Q: What does rev-vdW-DF2 give for the reaction SiH2I2* → SiHI2* + H* on Mo(110) (remark: this method missed its lab check; it probably has a faster way to split; only an estimate, as no saddle converged; a reactant or product has no intact minimum)?
A: The TS energy vs. gas-phase reactant is -0.86 eV.